Computed values

Task: estimate the HISS result for an O vacancy with added N near the interface of amorphous Hf0.5Zr0.5O2 on amorphous SiO2 (1.2 Å into the amorphous Hf0.5Zr0.5O2 from interface 1) (remark: one site in one model; a metastable level in HSE06; the defect moves or rebonds away from this site; includes a wider rearrangement of the stack; the same calculation in HSE06 missed its lab check).
Answer: E(+1/0) − EV, with EV of amorphous Hf0.5Zr0.5O2 2.19 eV